{"formula": "La2Pd3InGa4", "sg": "C222", "xc": "DFT-LDA", "density of states N(E) averaged over approximately E_F ± 0.4 eV [states/eV per atom]": 0.588}
{"formula": "La8Ir3PdAu4", "sg": "R-3m", "case": "neutral Pd_Au (site 1 of 2), 32-atom cell", "xc": "vdW-DF-C09", "density of states N(E) averaged over approximately E_F ± 0.4 eV [states/eV per atom]": 0.557}
{"formula": "Cs2ThBr6", "sg": "Fm-3m", "xc": "DFT (PBEsol)", "remark": "doubtful", "hole effective mass m_h* harmonically averaged over directions [mₑ]": 1.484}
{"formula": "CsAcS2", "sg": "R3m", "xc": "HSE06 hybrid DFT", "calculated band gap E_g [eV]": 3.8}
{"formula": "CaMg2Cu2", "sg": "P-1", "xc": "BEEF-vdW", "calculated band gap E_g [eV]": 0.0}
{"formula": "Cs2VF6", "sg": "Fm-3m", "case": "Cr_V, 1 in 4", "xc": "r2SCAN+rVV10", "remark": "doubtful: the run may have ended in a false, metastable or unconverged electronic or spin state", "substitutional energy [eV]": 0.6}
{"formula": "NaHCl2", "sg": "Pnnm", "xc": "DFT-LDA", "average electron effective mass [mₑ]": 0.41}
{"formula": "Nb8Mo6FeNi", "sg": "Fmmm", "xc": "r2SCAN meta-GGA", "remark": "doubtful: it includes the strain energy of another functional's geometry", "mixing enthalpy with respect to Pmmm Nb4Mo3Fe and Pmmm Nb4Mo3Ni [meV per atom]": 12.69}
{"formula": "(010) MgCd5Te6 surface", "sg": "Cm", "case": "20.6 Å film", "xc": "vdW-DF2", "ionization energy [eV]": 5.6}
{"formula": "Sn2OF5", "sg": "C2/m", "case": "N substituting for O, 1 in 4", "xc": "HSE06 hybrid DFT", "net spin magnetisation per cell [μ_B]": 1}
{"formula": "Ba3CaRu4O12", "sg": "Amm2", "xc": "HSE06 hybrid DFT", "calculated band gap E_g [eV]": 0.0}
{"formula": "Ni7Sn8", "sg": "P2/m", "xc": "r2SCAN meta-GGA", "density of states N(E) averaged over approximately E_F ± 0.4 eV [states/eV per atom]": 0.390}
{"formula": "TiPtAl5", "sg": "P4/mmm", "case": "Si_Al (12-fold site), 1 in 20", "xc": "HSE06 hybrid DFT", "substitutional energy [eV]": 0.7}
{"formula": "YAu3", "sg": "Pmmn", "xc": "DFT (PBEsol)", "formation enthalpy [eV atom⁻¹]": -0.7}
{"formula": "MgSn2O3", "sg": "C2/m", "xc": "DFT (PBEsol)", "optical absorption threshold at 10 per micron [eV]": 2.302, "reflectance at 589 nm [%]": 26.48, "refractive index n (λ = 589 nm)": 3.100, "imaginary part of the refractive index at 589 nm": 0.237, "refractive index n (λ = 193 nm)": 1.466, "imaginary part of the refractive index at 193 nm": 1.392}
{"formula": "Sn2Pt2S3Se5", "sg": "P3m1", "case": "Fe_Pt (next to 6 Se), 1 in 6", "xc": "HSE06 hybrid DFT", "density of states N(E) averaged over approximately E_F ± 0.4 eV [states/eV per atom]": 0.114, "spin polarisation near the Fermi level [%]": 3.58, "net spin magnetisation per cell [μ_B]": 0.580, "highest spin moment of any atom [μ_B]": 1.478}